{"formula": "C2H5F6N2Sb", "sg": "P2_1/c, #14", "xc": "HSE06+D3", "computed smallest valence-to-conduction band gap at the same k-point [eV]": 6.963}
{"formula": "In4AuCu2", "sg": "C2/m, #12", "xc": "PBEsol", "remark": "without LO-TO splitting", "highest Γ-point phonon frequency [cm⁻¹]": 191}
{"formula": "C6HI2N3O6", "sg": "C2, #5", "xc": "rVV10", "ΔEf [eV atom⁻¹]": -0.08}
{"formula": "BiBa4Te2Br", "sg": "I4/mmm, #139", "xc": "r2SCAN", "ΔEf [eV atom⁻¹]": -1.94}
{"formula": "Fe6ZrGe4", "sg": "R-3m", "case": "spins parallel", "xc": "LDA", "magnetization M [μB/atom]": 0.83}
{"formula": "TaLaSrBaO6", "sg": "Cm, #8", "case": "under uniaxial strain of +3% in the [001] direction", "xc": "HSE06", "remark": "doubtful", "mh* (harmonic average over directions) [m_e]": 2.737}
{"formula": "RbTiPO5", "sg": "Pna21", "case": "at 10 GPa", "xc": "r2SCAN", "softest optical mode frequency at q = 0 (negative if unstable) [cm⁻¹]": 39.21, "one-third of the trace of the high-frequency dielectric tensor": 3.571, "static refractive index n(0) averaged over directions": 1.890, "experimental value": "RbTiPO5 (Pna21) at ambient pressure: refractive index 1.7652 (single crystal, at 1064.4 nm, least principal value, 298 K)"}
{"formula": "Fe5Pt4Co", "sg": "P4/mmm", "xc": "PBEsol+SOC", "computed electronic band gap [eV]": 0.00}
{"formula": "InSc2Te", "sg": "R-3m, #166", "xc": "HSE06", "Debye temperature ΘD from the average sound velocity [K]": 263.0}
{"formula": "LiAgC2", "sg": "P-6m2", "case": "+1.5% biaxial strain in the (0001) plane", "xc": "HSE06+BSE", "lowest direct exciton binding energy [eV]": 0.454, "EX (lowest bright state) [eV]": 2.974, "index of refraction at 589 nm (excitons included)": 2.389}
{"formula": "ordered AlP0.375Sb0.625", "sg": "P3m1, #156", "xc": "PBEsol", "average volume per atom [Å3/atom]": 25.8}
{"formula": "TaRh3B", "sg": "Pm-3m", "xc": "MVS", "electronic DOS in a window of about ±0.2 eV centered on the Fermi energy [states/eV per atom]": 1.300}
{"formula": "CoMn5", "sg": "P-62m, #189", "xc": "MACE-MPA-0 (machine-learned potential)", "bulk modulus [GPa]": 182}
{"formula": "ordered Ga0.875Al0.125N", "sg": "Cm, #8", "case": "under 4 GPa pressure", "xc": "r2SCAN", "average volume per atom [Å3/atom]": 11.1}
{"formula": "Ag2MgGeSe4", "sg": "Aem2, #39", "xc": "PBEsol", "average volume per atom [Å3/atom]": 25.5}
{"formula": "CsRbCa2Sb2", "sg": "P4mm", "xc": "PBEsol", "computed electronic band gap [eV]": 1.62}
{"formula": "massicot (lead(II) oxide)", "xc": "revTPSS", "CBM effective mass [m_e]": 0.32}
{"formula": "Al5N2P2Sb", "sg": "R3m, #160", "xc": "r2SCAN", "density ρ [g cm⁻³]": 3.332, "average nearest-neighbor distance [angstrom]": 2.118, "unit cell dimension a [angstrom]": 3.586, "cell length c [angstrom]": 46.53, "mean radius of the first coordination shell around the aluminum site [angstrom]": 2.154}
{"formula": "Fe3CdO4", "sg": "R-3m, #166", "xc": "LDA+U", "average volume per atom [Å3/atom]": 10.0}
{"formula": "PbAg2Pd3", "sg": "Cmmm, #65", "xc": "PBEsol", "bulk modulus [GPa]": 142}
{"formula": "Al3Pt2", "sg": "P6_3/mmc, #194", "case": "under 3 GPa pressure", "xc": "HSE06", "computed electronic band gap [eV]": 0.00}
{"formula": "KGdSe2", "sg": "R-3m, #166", "xc": "HSE06", "largest on-site spin moment [μB]": 6.872}
{"formula": "WTaCo3Ir", "sg": "R3m", "xc": "RPA@PBEsol", "remark": "doubtful: it includes the strain energy of another functional's geometry", "ΔEf [eV atom⁻¹]": -0.08}
{"formula": "SrPb4Te5", "sg": "R-3m, #166", "case": "(0001)-plane biaxial strain: -0.8%", "xc": "r2SCAN", "unit cell dimension a [angstrom]": 4.613, "cell length c [angstrom]": 57.47, "density ρ [g cm⁻³]": 7.313, "average nearest-neighbor distance [angstrom]": 3.274, "smallest first-neighbour distance of strontium [angstrom]": 3.326, "maximum distance from Sr to its first-shell neighbors [angstrom]": 3.326}
{"formula": "BeHg3SeTe3", "sg": "Amm2", "case": "at 3 GPa", "xc": "B3PW91", "optical absorption threshold at 10 per micron [eV]": 2.452, "reflectance R at λ = 589 nm [%]": 28.28, "refractive index at 589 nm": 3.230, "imaginary part of the refractive index at 589 nm": 0.348, "refractive index at 193 nm": 2.078, "imaginary part of the refractive index at 193 nm": 1.992}
{"formula": "TmCsS2", "sg": "P6_3/mmc, #194", "xc": "r2SCAN", "ΔEf [eV atom⁻¹]": -2.04}
{"formula": "ordered Hf0.5Ti1.5Sn", "sg": "P-3m1, #164", "xc": "r2SCAN", "average volume per atom [Å3/atom]": 19.1}
{"formula": "Sn2GeCuSe4", "sg": "Pm, #6", "xc": "LDA", "electronic DOS in a window of about ±0.2 eV centered on the Fermi energy [states/eV per atom]": 0.466}
{"formula": "Ni3Mg", "sg": "I4/mmm", "case": "on the lattice of Pd3Mg", "xc": "PBEsol", "avg. Fermi velocity vF [10⁵ m/s]": 1.677, "spin polarisation near the Fermi level [%]": -67.48, "largest on-site spin moment [μB]": 0.556}
{"formula": "Ta2IrO6", "sg": "P-3m1", "xc": "r2SCAN+rVV10", "remark": "doubtful: it includes the strain energy of another functional's geometry", "ΔEf [eV atom⁻¹]": -2.11}
{"formula": "Al6Ga2Mn", "sg": "P-62m, #189", "case": "ordering with P-62m symmetry, 0% of pairs unlike", "xc": "HSE06", "electronic DOS in a window of about ±0.4 eV centered on the Fermi energy [states/eV per atom]": 0.255}
{"formula": "La3TiAl2O9", "sg": "P-3m1", "case": "+1.5% biaxial strain in the (11-20) plane", "xc": "MACE-MPA-0 (machine-learned potential)", "strain energy [meV per atom]": 5.988, "average in-plane stress (σxx + σyy)/2 (tensile > 0) [GPa]": 5.467}